Compound; Symmetry; System; Theory; Surface energy γ [J m⁻²]
TaNbC; P3m1; (11-20) surface, 7.8 Å film; GGA-PBEsol; 3.53